Simulation summary

Cd$_{2}$HgBe$_{2}$Se$_{5}$ (R3m)
functional: PBEsol
electron effective mass m*: 0.08 m_0

Zn$_{2}$Mg$_{2}$SeTe$_{3}$ (R3m)
functional: vdW-DF-cx
electron effective mass m*: 0.12 m_0

CdAlGaSe3Te (P1)
functional: LDA
electron effective mass m*: 0.15 m_0

Cs$_{6}$Au$_{2}$IBr$_{3}$ (C2)
functional: PBEsol
electron effective mass m*: 0.60 m_0

Mg2SnSiAs4 (I-4)
functional: HSE06
electron effective mass m*: 0.13 m_0

Sr2ScO3Cl (P4/nmm)
functional: r²SCAN
electron effective mass m*: 0.52 m_0

CsNaCdS$_{2}$ (P3m1)
functional: r²SCAN
electron effective mass m*: 0.24 m_0

CsYTe$_{2}$ (R3m)
functional: optB88-vdW
electron effective mass m*: 0.53 m_0

Na$_{2}$K$_{2}$SSe (P4mm)
functional: PBEsol
electron effective mass m*: 0.27 m_0

TiSiC$_{2}$ (R3m)
functional: HISS
remark: doubtful
electron effective mass m*: 0.81 m_0

Cs3At2IBr3Cl3 (Cm)
functional: r²SCAN
electron effective mass m*: 1.04 m_0

Rh2SbAsSe2 (P21)
functional: optB86b-vdW
electron effective mass m*: 0.40 m_0

BeAg2GeS4 (I-4)
functional: HSE06
electron effective mass m*: 0.24 m_0

Sc$_{5}$Ga$_{3}$N$_{8}$ (P4mm)
functional: SG4
remark: doubtful: the gap is so narrow that the bands may be inverted
electron effective mass m*: 0.23 m_0

RbNa$_{2}$As (Fm$\bar{3}$m)
functional: HSE06
electron effective mass m*: 0.10 m_0

ScTeBr (C2/m)
functional: BEEF-vdW
electron effective mass m*: 1.44 m_0

PbAs2S4 (R-3m)
functional: r²SCAN+rVV10
electron effective mass m*: 0.23 m_0

Rb3SbTe3 (R3m)
functional: r²SCAN
electron effective mass m*: 0.57 m_0

AgLiHgSiS$_{4}$ (I$\bar{4}$)
functional: PBEsol+D3(BJ)
electron effective mass m*: 0.24 m_0

Zn4STe3 (P3m1)
functional: PBEsol
electron effective mass m*: 0.12 m_0

Cd$_{3}$HgSSeTe$_{2}$ (Amm2)
functional: r²SCAN
electron effective mass m*: 0.05 m_0

YSc$_{2}$InN$_{4}$ (I$\bar{4}$m2)
functional: EV93
electron effective mass m*: 0.34 m_0

LaRhH$_{6}$ (R$\bar{3}$m)
functional: LDA
electron effective mass m*: 0.51 m_0

Na2LiSb (P63/mmc)
functional: r²SCAN
electron effective mass m*: 0.16 m_0

SrCaNI (P$\bar{3}$m1)
functional: r²SCAN
electron effective mass m*: 0.70 m_0

thallium(I) tungstate (I$\bar{4}$2m)
functional: HSE12
electron effective mass m*: 0.60 m_0

RbScTe$_{2}$ (R$\bar{3}$m)
functional: r²SCAN
electron effective mass m*: 0.67 m_0

ZrPt$_{2}$S$_{4}$Se$_{2}$ (Cm)
functional: LDA
remark: doubtful: the cells may differ in a second way, such as a distortion that only some of them made, so their differences needn't come from the stated change
electron effective mass m*: 0.68 m_0

BeHgS$_{2}$ (Pmc2$_{1}$)
functional: AM05
electron effective mass m*: 0.19 m_0

BaSr$_{3}$Sn$_{4}$O$_{12}$ (P4/mmm)
functional: PBEsol
electron effective mass m*: 0.19 m_0

CsRb$_{2}$MgBr$_{5}$ (Immm)
functional: PBEsol
electron effective mass m*: 0.35 m_0

TaSe$_{2}$H (R3m)
functional: r²SCAN+D3(BJ)
electron effective mass m*: 0.57 m_0